formula	space group	case	theory	remark	result	experiment
RbY2InS4	P-6m2	-	HSE06+BSE	-	binding energy of the lowest Q = 0 exciton 0.408 eV; photon energy of the first optically allowed exciton resonance 2.664 eV; n at 589 nm including e–h interaction 2.825	-
K2NiF4-type rubidium tetrafluorozincate	-	-	HSE06+BSE	-	binding energy of the lowest Q = 0 exciton 1.863 eV; photon energy of the first optically allowed exciton resonance 6.662 eV; n at 589 nm including e–h interaction 1.551	-
coesite (silicon dioxide)	-	+0.5% (010) biaxial strain	HSE06+BSE	-	binding energy of the lowest Q = 0 exciton 1.013 eV; n at 589 nm including e–h interaction 1.644	unstrained SiO2 (moganite, C2/c): refractive index = 1.52 (at 589 nm, mean index); unstrained SiO2 (α-quartz, P3121): exciton binding energy = 0.6 eV (single crystal, approximate, absorption edge minus first exciton peak)
BeO	P42/mnm	-	HSE06+BSE	-	binding energy of the lowest Q = 0 exciton 0.753 eV; photon energy of the first optically allowed exciton resonance 8.495 eV; n at 589 nm including e–h interaction 1.742	BeO (hexagonal, P63mc): refractive index = 1.719 (293 K); BeO (wurtzite, P63mc): exciton binding energy = 175 meV
AlCl6LiRb2	Fm-3m, no. 225	-	G0W0+BSE	-	binding energy of the lowest Q = 0 exciton 0.915 eV; n at 589 nm including e–h interaction 1.733	-
CsSbCl6	R-3	+2.4% biaxial strain in the (0001) plane, other dimensions held	HSE06+BSE	-	binding energy of the lowest Q = 0 exciton 2.171 eV; photon energy of the first optically allowed exciton resonance 1.982 eV	-
CdF6Pb	R-3, no. 148	-	HSE06+BSE	-	binding energy of the lowest Q = 0 exciton 1.350 eV; photon energy of the first optically allowed exciton resonance 3.444 eV; n at 589 nm including e–h interaction 1.714	-
silver metaborate	I-42d, no. 122	-	HSE06+BSE	-	binding energy of the lowest Q = 0 exciton 0.469 eV; n at 589 nm including e–h interaction 2.102	-
CsH2I	Pmmn	-	HSE06+BSE	-	binding energy of the lowest Q = 0 exciton 1.035 eV; photon energy of the first optically allowed exciton resonance 4.457 eV; n at 589 nm including e–h interaction 1.871	-
Ba2MgMoO6	Fm-3m	-	HSE06+BSE	-	binding energy of the lowest Q = 0 exciton 1.119 eV; photon energy of the first optically allowed exciton resonance 3.063 eV	-
La3LuO6	P3m1, no. 156	under 15 GPa	HSE06+BSE	doubtful	binding energy of the lowest Q = 0 exciton 0.487 eV; n at 589 nm including e–h interaction 2.215	-
CaLa2O6Zr	R3, no. 146	-	HSE06+BSE	doubtful	binding energy of the lowest Q = 0 exciton 0.902 eV; photon energy of the first optically allowed exciton resonance 5.302 eV; n at 589 nm including e–h interaction 2.119	-
wolframite-type gallium niobate	-	-	HSE06+BSE	-	binding energy of the lowest Q = 0 exciton 0.478 eV; n at 589 nm including e–h interaction 2.367	-
ordered Sc0.4Al0.6N	Imm2, no. 44	-	HSE06+BSE	-	binding energy of the lowest Q = 0 exciton 0.376 eV; n at 589 nm including e–h interaction 2.363	-
3R-cuprous aluminate	-	-	HSE06+BSE	doubtful: the reference from which the result counts may be unsound	binding energy of the lowest Q = 0 exciton 0.573 eV	-
ordered BCl1.5I1.5	Pm, no. 6	under 3 GPa	G0W0+BSE	-	binding energy of the lowest Q = 0 exciton 1.442 eV; photon energy of the first optically allowed exciton resonance 4.531 eV; n at 589 nm including e–h interaction 1.955	-
Li4OCl2	I4/mmm	-	HSE06+BSE	-	binding energy of the lowest Q = 0 exciton 0.796 eV; photon energy of the first optically allowed exciton resonance 6.334 eV; n at 589 nm including e–h interaction 1.864	-
t-hafnia	-	[001], [110] shear strain component = +5.4%	HSE06+BSE	-	binding energy of the lowest Q = 0 exciton 0.411 eV; n at 589 nm including e–h interaction 2.239	unstrained HfO2 (phase not stated): refractive index = 1.95 (infrared)
B2O6PbSn	R-3, no. 148	uniaxial ε_[0001] = +3%, ε⊥ = 0	HSE06+BSE	-	binding energy of the lowest Q = 0 exciton 0.678 eV; photon energy of the first optically allowed exciton resonance 4.825 eV; n at 589 nm including e–h interaction 2.071	-
Ca2VAsO7	Cm	-	HSE06+BSE	-	binding energy of the lowest Q = 0 exciton 2.538 eV; photon energy of the first optically allowed exciton resonance 3.456 eV; n at 589 nm including e–h interaction 1.873	-
CaClO2Sb	P2_1/m, no. 11	+2% (001) biaxial strain	G0W0+BSE	-	binding energy of the lowest Q = 0 exciton 0.838 eV; photon energy of the first optically allowed exciton resonance 5.236 eV; n at 589 nm including e–h interaction 2.011	-
TeO2	C2	+3% biaxial strain in the (100) plane, other dimensions held	HSE06+BSE	-	binding energy of the lowest Q = 0 exciton 0.456 eV; photon energy of the first optically allowed exciton resonance 3.958 eV; n at 589 nm including e–h interaction 2.357	unstrained TeO2 (phase not stated): refractive index = 2.26 (at 633 nm, circularly polarised light)
Sc6YInO12	R-3	-	HSE06+BSE	-	binding energy of the lowest Q = 0 exciton 0.801 eV; photon energy of the first optically allowed exciton resonance 5.314 eV; n at 589 nm including e–h interaction 2.097	-
Hf2N3Na	P-3m1, no. 164	-	HSE06+BSE	-	binding energy of the lowest Q = 0 exciton 0.277 eV; photon energy of the first optically allowed exciton resonance 3.452 eV; n at 589 nm including e–h interaction 2.856	-